First-principles data

Zn4HfMg (P6/mmm)
functional: r2SCAN
computed Eg^SOC: 0.00 eV

Pd3NiSr2Sb4 (P-4m2)
functional: HSE06
computed Eg^SOC: 0.00 eV

Sn2Au3Ca (C2/m)
functional: r2SCAN
computed Eg^SOC: 0.00 eV

HfCaSb2 (R-3m)
functional: HSE06
computed Eg^SOC: 0.00 eV

Bi5ZnK6 (Pmmn)
functional: HSE06
computed Eg^SOC: 0.00 eV

Bi2AuRhBa (P2_1/m)
functional: HSE06
computed Eg^SOC: 0.00 eV

Ir2Mo (Pnma)
functional: r2SCAN
computed Eg^SOC: 0.00 eV

Mg4Pd2Sn5 (P2/m)
functional: r2SCAN
computed Eg^SOC: 0.00 eV